Computed values

| formula | symmetry | case | functional | result |
|---|---|---|---|---|
| gamma-Y2Si2O7 | P21/c | - | SevenNet-0 (machine-learned potential) | formation energy -3.26 eV/atom |
| RbHgBr3 | Pm-3m | - | GGA-PBE | density 4.842 g/cm³; mean distance to the nearest neighbour 3.059 Å; lattice constant a 5.649 Å; mean distance from the Hg site to its 6 nearest neighbours 2.825 Å |
| Ti2CuAl | P4/mmm | - | GGA-PBE | volume 15.3 Å³/atom |
| Ga4As3Bi | Pmm2 | -0.75% biaxial strain in the (001) plane | GGA-PBEsol | density of states within about 0.2 eV of the Fermi level 0.023 states/eV per atom; energy relative to the unstrained cell 0.948 meV/atom; mean in-plane stress, positive in tension -0.741 GPa |
| Cu4Al3 | C2/m | -1% biaxial strain in the (001) plane | GGA-PBEsol | density of states within about 0.2 eV of the Fermi level 0.252 states/eV per atom; energy relative to the unstrained cell 1.219 meV/atom; mean in-plane stress, positive in tension -1.821 GPa |
| Y2InN3 | P-3m1 | at 10 GPa | PET-OMat-S (machine-learned potential) | bulk modulus 192 GPa |
| K3NiF5 | P4/mbm | - | PBE+U | volume 17.8 Å³/atom |
| Cd2SSe | Amm2 | - | rev-vdW-DF2 | density of states within about 0.2 eV of the Fermi level 0.058 states/eV per atom |
| TaMoN2 | P-6m2 | at 2 GPa | GGA-PBE | density of states within about 0.2 eV of the Fermi level 0.403 states/eV per atom |
| Ta2Si3C3Sn2 | R3m | - | rev-vdW-DF2 | density 7.799 g/cm³; mean distance to the nearest neighbour 2.151 Å; lattice constant a 3.130 Å; lattice constant c 54.18 Å; mean distance from the Ta site to its first shell of neighbours 2.973 Å |
| La2FeCoO6 | C2/c | - | LAK | largest spin moment on one atom 4.046 μB |
| NbWMo5 | Fmm2 | - | GGA-PBEsol | density of states within about 0.2 eV of the Fermi level 0.523 states/eV per atom |